Computed values

| compound | symmetry | observed | theory | remark | E$_{form}$ [eV per atom] |
|---|---|---|---|---|---|
| NbFeIrNi | Pmmm | - | GGA-PBEsol | - | -0.4 |
| Hf5Ru | P4/mmm | - | GGA-PBEsol | - | -0.2 |
| Pb$_{2}$ZrSnO$_{6}$ (lead zirconium tin oxide) | Pm, No. 6 | - | GGA-PBEsol | - | -2.0 |
| Ca2La3YO8 | Amm2 | - | WC | doubtful: it includes the strain energy of another functional's geometry | -3.2 |
| Mn$_{4}$FeCo$_{3}$ intermetallic | Pmmm, No. 47 | - | BEEF-vdW | doubtful: it includes the strain energy of another functional's geometry | 0.0 |
| PtNi6Au | P4/mmm | - | PET-OMat-S (machine-learned potential) | - | 0.0 |
| Ti$_{2}$NbSi$_{3}$C$_{6}$ | P3m1, No. 156 | - | HSE | doubtful: it includes the strain energy of another functional's geometry | -0.1 |
| Mg2Ge3 | Pnnm | - | PET-OMAD-S (machine-learned potential) | - | 0.0 |
| AlKSeS | P1, No. 1 | - | HSE | - | -1.3 |
| RhAsS | Pmn21 | - | GGA-PBEsol | - | -0.7 |
| ErZn5 | P6/mmm | - | GGA-PBEsol | - | -0.3 |
| SnZnO$_{2}$ (tin zinc oxide) | P4mm, No. 99 | - | DFT-LDA | doubtful: it includes the strain energy of another functional's geometry | -1.4 |
| YNi$_{2}$Sb (yttrium nickel antimonide) | P6$_{3}$/mmc, No. 194 | - | r²SCAN | - | -0.6 |
| Al2Ga2STe5 | Cm | - | DFT-LDA | doubtful: it includes the strain energy of another functional's geometry | -0.4 |
| La$_{2}$MgSiO$_{6}$ | R$\bar{3}$, No. 148 | - | vdW-DF-cx | doubtful: it includes the strain energy of another functional's geometry | -3.4 |
| SiO2 | P6222 | SiO2 (phase not stated): formation enthalpy -910.9 kJ/mol, or -3.147 eV/atom (298 K) | MACE-MPA-0 (machine-learned potential) | - | -3.0 |
| SrAu$_{3}$Ga intermetallic | I4mm, No. 107 | - | PBEsol+D3(BJ) | doubtful: it includes the strain energy of another functional's geometry | -0.5 |
| Nb$_{2}$V$_{2}$C$_{3}$ (niobium vanadium carbide) | C2/m, No. 12 | - | HSE | - | -0.7 |
| C$_{6}$HI$_{2}$N$_{3}$O$_{6}$ | C2, No. 5 | - | rVV10 | - | -0.1 |
| PbHfSe$_{3}$ (lead hafnium selenide) | Amm2, No. 38 | - | DFT-LDA | - | -0.8 |
| C$_{28}$H$_{24}$N$_{2}$O$_{4}$S$_{4}$ | P$\bar{1}$, No. 2 | - | DFT-LDA | doubtful: it includes the strain energy of another functional's geometry | -0.2 |
| NiPtBi$_{2}$O$_{8}$ (nickel platinum bismuth oxide) | P2/m, No. 10 | - | optPBE-vdW | doubtful: it includes the strain energy of another functional's geometry | -0.9 |
| Zr$_{2}$Mn$_{2}$CGe$_{2}$ | I4/mmm, No. 139 | - | HSE | doubtful: it includes the strain energy of another functional's geometry | -0.4 |
| RbHg$_{2}$AlTe$_{4}$ (rubidium mercury aluminum telluride) | I222, No. 23 | - | vdW-DF-cx | doubtful: it includes the strain energy of another functional's geometry | -0.4 |